DFT results

gaseous GaH(NMe2)2, name: bis(dimethylamido)hydridogallium / ωB97X-D3(BJ) / Hirshfeld atomic charge of Ga 0.47 e / Hirshfeld charge q of the H atom bonded only to the central Ga -0.12 e / stockholder (Hirshfeld) charge on each dimethylamido ligand -0.18 e
bare Cu(111) slab, reaction [C2H4S]H* + RuO4 → [C2H4S]ORuO2(OH)* at a full inhibitor layer of ethanethiol (bound by EtSH → C2H5S* + ½ H2; 6.1 per nm²), 1.48 nm² supercell, gas pressure 10 Pa / transition-state theory on rev-vdW-DF2//r2SCAN+rVV10 (remark: not checked against measurements; each molecule is taken to wait as the bound ion; with estimated vibrations) / log10 of the reaction probability at 250 °C -7.3
bare Cu(111) versus methylated amorphous SiO2 (SiOCH model) with 2.8 Si-CH3 per nm² and 1.4 OH per nm², initial uptake of Si2Cl6 with no inhibitor, P_prec = 10 Pa / transition-state theory on rev-vdW-DF2//r2SCAN+rVV10 (no better than guessing on published processes) (remark: this method missed its lab check on sticking probabilities; first steps on ideal surfaces, not a film's selectivity; one patch of a glass that a learned potential made; the limits are for a further step that takes 1 s or no time; the slab may have a lower form; this approach missed its lab check on selectivity; uptake on Cu(111) may be too low) / lower limit of the common logarithm of the Cu(111)-to-SiOCH uptake-rate ratio at 550 °C 0.0 / upper limit of the log10 uptake-rate ratio Cu(111)/SiOCH at 550 °C 1.9
otherwise H-saturated Si(110), reaction SnCl2(g) → SnCl2* (addition to dangling bonds; the Sn atom bridges the two sites) at two bonded surface atoms (bare Si and bare Si), in-plane supercell area 1.25 nm² / transition-state theory on HSE06-D3(BJ)//r2SCAN+rVV10 with a ωB97M-V cluster correction (remark: r2SCAN+rVV10 missed its lab check on barriers; a barrierless path may exist; a lower path may exist) / log₁₀ of the rate of crossing the barrier from the gas, per free site, in s⁻¹, at p = 1 Torr and T = 1000 °C 4.0 / log10(k/s⁻¹) from the adsorbed state at 400 °C 11.0 / log10(k/s⁻¹) from the adsorbed state at 600 °C 11.3 / log10(k/s⁻¹) from the adsorbed state at 800 °C 11.5 / log10(k/s⁻¹) from the adsorbed state at 1000 °C 11.7
β-ZrF4(100), reaction Zr(acac)* + F* + Sn(acac)2(g) → Zr(acac)2* + SnF(acac)(g) at a top Zr atom (originally bonded to 6 F), 1.54 nm² cell / HSE06-D3(BJ)//r2SCAN+rVV10 (remark: not checked against measurements; crowded by its periodic images) / reaction energy of the ligand's uptake -0.60 eV
Σ11 (332)[1-10] symmetric tilt grain boundary in CsCl-type RhAl / r2SCAN / distance from the center of the largest interstitial hole to the nearest nucleus 1.98 angstrom
gas-phase reaction W(NtBu)2(NMe2)2 + H2O → W(NtBu)2(NMe2)(OH) + HNMe2 / PBE0-D3(BJ) (remark: not checked against measurements) / heat of reaction at 298 K (ΔH, negative if exothermic) -12.6 kJ mol⁻¹ / entropy of reaction, ΔS_rxn (T = 298 K, P = 1 bar) 19 J/(mol K)
isolated Ge⁰–Ru⁰ atom pair, lowest-lying state found, central collision (b = 0), energy in the centre-of-mass frame / scalar-relativistic LDA (remark: not checked against measurements) / minimum internuclear distance at a collision energy of 1000 eV 0.619 angstrom / minimum internuclear distance at a collision energy of 3000 eV 0.4476 angstrom
alpha-quartz SiO2 (P3_221), fluorine interstitial (F_{i}) / r2SCAN with HSE06 band edges (remark: a lower state may be missing; the guest may have taken a host atom's site; the host's gap may be too narrow; the carriers probably lie mostly on the host's atoms) / charge-state transition level (1+/0) referenced to the VBM 1.29 eV / charge-state transition level (1+/0) under the CBM 6.50 eV
AlN in the NaCl (B1) structure containing 8.33% boron on the metal sites, zero stress, one Al44B4N48 special quasirandom structure (SQS) / HSE06 on r2SCAN+rVV10 geometries (remark: this method missed its lab check) / calculated band gap (counting any defect levels) 4.72 eV
tetragonal rutile SnO2, iron interstitial (Fe_{i}), charge state +3, 5 unpaired electrons, free-carrier scattering neglected, directionally averaged / r2SCAN + T-matrix and Boltzmann transport (remark: this method missed its lab check on dopants that give free carriers; the defect's scattering is probably a little low; leaves out scattering by the defect's spin or reorientation) / defect concentration for a 10% reduction in lattice thermal conductivity at room temperature 9.9e+18 cm⁻³ / defect concentration for a 50% reduction in lattice thermal conductivity at room temperature 1.4e+20 cm⁻³
bixbyite In2O3 (Ia-3), W on In's site, C2-symmetric In site, charge +3, no free-carrier scattering, 1e20 defects/cm³, 300 K, relaxation-time approximation / r2SCAN + T-matrix and Boltzmann transport (remark: this method missed its lab check on dopants that give free carriers; the defect's scattering is probably a little low) / frequency at which the cumulative κL reaches 50% of its total 1.2 THz / Λph at 50% cumulative κph 170 nm
gaseous InMeF⁺, singlet, cation of: fluoro(methyl)indium / ωB97X-D3(BJ) / distance between the indium and carbon atoms 2.077 angstrom / distance between the indium and fluorine atoms 1.867 angstrom / angle between the In–C and In–F bonds 180 deg
gas-phase electron-impact dissociative ionization e + PtO2 → PtO⁺ + O + 2e / CCSD(T)//ωB97X-D3(BJ) (remark: not checked against measurements; a large triples correction) / 0 K thermochemical limit for the reaction 15.13 eV
0.25 ML O(fcc)/Ir(111)-(2×2), Si atom (in H4NSi3; bonded to H and N, and to 2 Ir of the surface) of reacted trisilylamine (split into H4NSi3 (on Ir and O) and 5 × H (on Ir)), surface concentration Γ = 0.98 nm⁻² / RPBE ΔSCF on r2SCAN+rVV10 geometries (remark: not checked against measurements; other products may be lower) / Si 2p3/2 XPS chemical shift vs. Si bonded to 3 H and N in the free SiH3(NSi2H6) molecule, corrected by adding the work function of the surface without the adsorbate -1.09 eV
aqueous cleavage of the Si-O bond of Si(CH(CH3)2)(OH)2-OSiH3 (a cluster model of a low-k film or a silane's monolayer) by HF2⁻, 3 extra explicit H2O, [etchant] = 1 M, associative pathway / LC-ωPBE-D3(BJ)/SMD//B3LYP-D4 (remark: this method missed its lab check) / Gibbs free energy of association of the separated reactants into the reactant complex at 25 °C 18.3 kJ mol⁻¹ / free energy of the Si–F bond-forming transition state TS1 relative to the isolated reactants at 25 °C 72.4 kJ mol⁻¹ / G_rel of the intermediate (adduct, 25 °C, separated reactants as reference) 59.1 kJ mol⁻¹ / free energy of the second transition state (Si–O bond breaking and hydrogen transfer) with respect to the isolated reactants at 25 °C 63.4 kJ mol⁻¹ / Gibbs energy ΔG of the post-reactive complex relative to the reactants at infinite separation (25 °C) 23.7 kJ mol⁻¹
[Cu(H2O)6]²⁺ + NO2⁻ = [Cu(NO2)(H2O)5]⁺ + H2O (aqueous), ligand, in any protonation state: nitrite / LC-ωPBE-D3(BJ)/SMD//B3LYP-D4 with no outer waters (remark: the same calculation in ωB97M-V/SMD missed its lab check; the method's mean absolute error on like measurements is 8.8 log units) / log10 of the stability constant at 25 °C 6.9
third intermediate in the aqueous cleavage of the Si-N bond of Si(NH2)3-NHSiH3 (a cluster model of silicon nitride) by water, 3 further explicit waters, in pure water, associative path; at this point: adduct / ωB97M-V/SMD//B3LYP-D4 / Si-N Wiberg bond order (bond to the leaving group) 0.37 / partial charge on the central Si from IAO population analysis 1.71 e / q_IAO(leaving N) -0.94 e / Wiberg bond index (WBI) for the new Si-O bond 0.86
the reaction Si2H6* → SiH3SiH2* + H* on Rh(111) precovered with 1.9 acac per nm², 1.57 nm² cell, acac: acetylacetonate / RPBE//rev-vdW-DF2 (remark: any barrier to entering the layer is left out; the saddle is mainly another motion than the bond's breaking) / saddle-point energy with respect to the gaseous reactant 1.24 eV
vacuum-separated ZrO2 (011) slab containing 8 cation planes and constructed from the non-centrosymmetric orthorhombic structure (space group Pca2_1), polar axis along c, 1×2 cell, F⁻ adsorption on the positive face and F-for-O substitution on the negative face, 1 of each per 76 Å² cell / r2SCAN+rVV10 (remark: not checked against measurements; it may have no barrier to the lower form; only metastable) / expansion (+) or contraction (−) of the 7–8 cation layer spacing relative to bulk (numbering starts at the face the polarization points toward) -13.1 %
InGaZnO4 in a low-density amorphous state at 5.53 g/cm³, In atom (with a share of the trapped electrons; neighbours O at 2.07, 2.22, 2.32, 2.58 and 2.60 Å; nearest metal Ga at 2.69 Å; 1.82 Å from the defect) at an O vacancy (charge 0; the missing O was bonded to 2 In and 1 Ga; nearest metals Ga at 1.2 Å, In at 1.8 Å, In at 2.6 Å, Ga at 3.3 Å and Zn at 3.6 Å) / LAK ΔSCF on r2SCAN geometries (remark: not checked against measurements; a learned potential made the glass) / indium 3d core-level binding energy minus its mean value in the film without defects -0.44 eV
isolated H⁰–S⁰ atom pair, lowest-energy electronic state found / scalar-relativistic r2SCAN / HOMO energy at 0.6 Å -6.82 eV / HOMO energy at 0.7 Å -6.72 eV / HOMO energy at 0.8 Å -6.66 eV / HOMO energy at 0.9 Å -6.61 eV / HOMO energy at 1 Å -6.57 eV / HOMO energy at 1.1 Å -6.53 eV
capacitor stack at 0 V (film: wurtzite AlN (0001), both electrodes: Ru (0001)), 12 cation planes thick, hcp Ru strained to fit the film, abrupt single-domain model / r2SCAN+rVV10 (remark: this method missed its lab check; sensitive to the k-mesh; includes any change in the interface's bonding) / n-type Schottky barrier for P away from the electrode relative to P toward it -0.17 eV / electron barrier change ΔΦn upon switching, scaled to the thick-film limit (polarization away from the electrode minus toward it) -0.17 eV / effective screening length λ_eff -0.005 angstrom
amorphous In-Ga oxide (In:Ga = 1:2), O atom (bonded to 2 In and 2 Ga at 1.86 to 2.20 Å), defect-free, quenched sample 1 / LAK on r2SCAN geometries (remark: such values missed their lab check; a learned potential made the glass) / NQCC C_Q for ¹⁷O -2.58 MHz